## Cu2O(100) with 5.6 bridging OH per nm² (a model of copper's native oxide), carrying the product of O-H* + RuO4 → O-RuO3(OH)*, reaction RuO3(OH)* + H2 → (RuO3(OH)·H2)* (with its H-H bond parted), 1.43 nm² cell, gas at 10 Pa
transition-state theory on rev-vdW-DF2//r2SCAN+rVV10 results
remark: not checked against measurements; the precursor's own reaction is doubtful
Arrhenius activation energy of the surface reaction starting from the adsorbed state at 250 °C: 0.39 eV
lg(k/s⁻¹) for the reaction starting from the adsorbed state, 250 °C: 7.1
log10 of the back-reaction rate constant in s⁻¹ at 250 °C: -9.5
log10 γ (γ = reaction probability per collision) at 250 °C: -6.0

## non-crystalline InGaZnO4, O atom (of a hydroxyl; neighbours Ga at 1.87 Å (which has 5 O), In at 2.10 Å (6 O); H at 0.995 Å; 1.0 Å from the defect) at interstitial H (charge +1; as a hydroxyl; nearest metals Ga at 2.3 Å, In at 2.6 Å, Ga at 2.6 Å, Zn at 2.7 Å and Ga at 2.9 Å)
LAK ΔSCF on r2SCAN geometries results
remark: a learned potential made the glass; without the cell's charged background, about 0.2 eV higher per unit of positive charge
O 1s binding energy relative to the average for oxygen in the defect-free film: 1.66 eV

## monoclinic hafnium dioxide (P21/c), Rh_i defect, charge -1, atom: Hf with 7 O at 2.10 to 2.30 Å and 1 Rh at 2.71 Å, 2.7 Å from the defect
PBEsol ΔSCF on r2SCAN geometries results
remark: such values missed their lab check, which had only other elements; the frozen core may make Hf's shifts 10 to 20% too large
Hf 4f core-level binding energy shift from the defect-free crystal: -0.70 eV

## iridium dioxide (P42/mnm), Cu interstitial migration
HSE06 on r2SCAN geometries results
remark: not checked against measurements; a structure wasn't relaxed in its final electronic state; a hybrid on so coarse a k-mesh is unreliable in a metal
diffusion barrier along [001]: -0.03 eV

## electron-induced loss of a singly charged fluorine cation from gas-phase C2F5COF leaving neutral CF3CFCFO and 2 free electrons, parent molecule: pentafluoropropionyl fluoride
B2GP-PLYP-D3(BJ)//ωB97X-D3(BJ) results
remark: this method's mean absolute error is over its lab check's limit
0 K thermochemical threshold energy: 21.89 eV

## isolated Rh adatom on free-standing graphene containing a Stone-Wales defect, as adsorbed
r2SCAN+rVV10 results
remark: this method missed its lab check; the atom heals the defect
atom-to-midplane distance of the sheet: 1.80 angstrom

## AlH(CH3)2 on Al/Sc-terminated Al3Sc(111) with 16.4 preadsorbed Al atoms/nm², slab area 1.16 × 10⁻¹⁴ cm² per cell
r2SCAN+rVV10//rev-vdW-DF2 results
remark: the same calculation in rev-vdW-DF2 missed its lab check on clean surfaces; the surface itself rearranges; the layer rearranges into a lower form than its reference; an adsorbed state may be short-lived
adsorption energy (negative values indicate binding): -1.61 eV
E_ads − E_ads(clean surface), positive if weaker: 0.20 eV

## reaction NbCp(CO)4(g) + 2 SiCl4(g) + 29/6 H2(g) → NbSi2(s) + 5/3 CH3CCH(g) + 4 CO(g) + 8 HCl(g)
rev-vdW-DF2 results
remark: this method missed its lab check, putting depositions too far uphill
reaction energy without zero-point or thermal corrections: 10.42 eV
ΔG_rxn (200 °C, each gas at 1 bar): 5.69 eV
ΔG_rxn (300 °C, each gas at 1 bar): 4.74 eV
ΔG_rxn (400 °C, each gas at 1 bar): 3.81 eV

## unsupported (-111) nanosheet comprising 5 cationic layers of m-ZrO2 (P21/c), 1 HF adsorbed on each surface per 44 Å² cell
one-shot HSE06 on r2SCAN+rVV10 orbitals and geometries results
remark: not checked against measurements; sensitive to the arrangement of H
ΔIP vs. bare film (bulk VBM reference, mean of both surfaces): -0.41 eV

## F⁺ elimination from HfH2F⁺ in vacuum to yield HfH2
ωB97M-V//ωB97X-D3(BJ) results
remark: not checked against measurements; spin-contaminated
dissociation energy at 0 K: 17.03 eV

## antiparallel bilayer of WSi2N4 on MoSi2N4 in AbBcBbA BaAcAaB stacking, stacking listed bottom to top, anions in uppercase, layers strained to a common in-plane lattice constant
rev-vdW-DF2 results
remark: not checked against measurements
absolute VBM position (referenced to the vacuum above): -5.354 eV
vacuum-aligned CBM (top-side vacuum reference): -3.842 eV

## gas-phase dissociation Ta(NEt)H3⁻ → TaH3 + NEt⁻
ωB97M-V//ωB97X-D3(BJ) results
remark: not checked against measurements
dissociation energy at 0 K: 6.98 eV

## Zn adatom on free-standing DV-graphene
r2SCAN+rVV10 results
remark: not checked against measurements; a trap on the path costs more to leave
ΔE‡ for passage through the sheet, relative to the landing site: 0.24 eV

## ZnO(0001) (wurtzite, hydroxylated, 5.6 bridging OH/nm²), C atom (in CH4InO; bonded to 3 H and In) of the adsorbed product of the step O-InMe2* + H2O → O-InMe(OH)* + CH4 (earlier: InMe3 binds at O-H and loses Me as CH4), coverage = 0.92/nm2
PBEsol ΔSCF on r2SCAN+rVV10 geometries results
remark: not checked against measurements; the slab has an unscreened polarization field; the product may have lower forms
C 1s core-level shift relative to C bonded to 3 H and In in gas-phase InMe3: -1.70 eV

## 8-cation-layer α-Al2O3(01-12) slab (corundum, R-3c) in vacuum, hkl for a 4.8 × 4.8 × 13.0 Å cell, ε_biax = -2%, bare
r2SCAN+rVV10 results
remark: not checked against measurements
ECN of cation layer 1 from each surface, averaged over the two sides: 4.8
ECN of cation layer 2 from each surface, averaged over the two sides: 5.9
ECN of cation layer 3 from each surface, averaged over the two sides: 5.8
ECN of cation layer 4 from each surface, averaged over the two sides: 5.7

## methylated amorphous SiO2 (a model of SiOCH), with 2.8 Si-CH3 and 1.4 OH per nm², reaction Hacac → acac* + H* (by O-H scission, opening one of the surface's Si-O bonds; Hacac = acetylacetone (enol)), 1.45 nm² cell
rev-vdW-DF2//r2SCAN+rVV10 results
remark: r2SCAN+rVV10 missed its lab check on barriers; a lower path may exist; one patch of a glass that a learned potential made; the slab may have a lower form
surface reaction barrier starting from the adsorbed state: 1.68 eV
ETS relative to the separated reactants: 0.89 eV

## reaction RhO(MeCp)* → Rh(MeCp)* + O* on Rh(111)
rev-vdW-DF2 results
remark: this method missed its lab check
barrier height from the adsorbed reactant to the transition state: 0.16 eV

## (Y, Ta) co-doped SrTiO3 perovskite (1 Y and 1 Ta on Ti sites per 8 f.u.), stress-free P1 cell, most stable ordering found, pseudocubic frame with a ≤ b ≤ c
PBEsol results
remark: the same calculation in PBEsol on the r2SCAN+rVV10 structure missed its lab check
clamped-ion permittivity ε∞,a: 5.43
clamped-ion permittivity along the b axis: 5.43
clamped-ion dielectric constant in the c direction: 5.22

## gaseous GeBr2I⁻, singlet, anion of: dibromoiodogermyl radical
ωB97X-D3(BJ) results
Hirshfeld charge q(Ge): 0.04 e
Hirshfeld (stockholder) charge of each Br atom: -0.34 e
Hirshfeld charge q(I): -0.35 e

## isolated neutral Te–Hf atom pair, different orbitals for different spins, lowest state found
scalar-relativistic r2SCAN results
⟨S²⟩ value at R = 0.4 Å: 1.00
⟨S²⟩ value at R = 0.45 Å: 2.00
⟨S²⟩ value at R = 0.5 Å: 0.39
⟨S²⟩ value at R = 0.6 Å: 0.00
⟨S²⟩ value at R = 0.7 Å: 0.00
⟨S²⟩ value at R = 0.8 Å: 0.00

## gas-phase dissociative ionization e⁻ + BF3(thf) → BF2(thf) + F⁺ + 2 e⁻, thf: tetrahydrofuran
B2GP-PLYP-D3(BJ)//ωB97X-D3(BJ) results
remark: not checked against measurements
0 K thermochemical threshold energy: 24.77 eV

## gas-phase reaction CuCl(PF3) → CuCl + PF3
a collision-limit estimate on r2SCAN-D4//PBE0-D3(BJ) results
remark: not checked against measurements
log₁₀ of the upper-bound high-pressure-limit rate coefficient in s⁻¹ at 200 °C: -3.3
log₁₀ of the upper-bound high-pressure-limit rate coefficient in s⁻¹ at 300 °C: 0.4
log₁₀ of the upper-bound high-pressure-limit rate coefficient in s⁻¹ at 400 °C: 2.9

## HBr-adsorbed InP(110) (surface density 4.1 HBr nm⁻², no preadsorbed species), periodic surface cell, 1.47 nm² in area
RPBE//r2SCAN+rVV10 results
remark: r2SCAN+rVV10 missed its lab check on level shifts
vacuum level offset between the modified and unmodified surfaces (modified minus unmodified), referenced to the bulk-like region of the slab: 1.09 eV

## reaction MoF4Cl2(g) + e⁻ → MoF3Cl2(g) + F⁻(g)
B2GP-PLYP-D3(BJ)//ωB97X-D3(BJ) results
remark: not checked against measurements
0 K thermochemical threshold energy: -0.02 eV